{"formula": "the Σ3 (110) twist grain boundary in bcc Mo", "case": "pulled along its normal at 0 K with the lateral lattice held, 39-site bicrystal 2.7 Å across at its narrowest with boundaries 15 Å apart", "xc": "PBEsol", "remark": "not checked against measurements", "change in the ideal tensile strength from the perfect crystal's (that being pulled the same way in its smallest cell) [%]": -10.0}